1. monoclinic Al6N3As2Sb in Cm: r²SCAN E_f -0.7 eV per atom
2. cubic SiH4 (monosilane) in I-43m: HSE06+D3 calculated band gap 8.3 eV
3. monoclinic Ta4Pd4AgAu3 in C2: PET-OMat-S (machine-learned potential) E_f -0.3 eV per atom
4. orthorhombic NiSe (nickel(II) selenide) in Cmcm: GGA-PBEsol density of states within about 0.4 eV of the Fermi energy 0.680 states/eV per atom, VRH shear modulus G 29.91 GPa, Hill Young's modulus E_H 83.68 GPa, ν_VRH 0.399, polycrystalline longitudinal elastic wave velocity v_l 4.788 km s⁻¹, transverse sound velocity v_t of the polycrystalline aggregate 1.964 km s⁻¹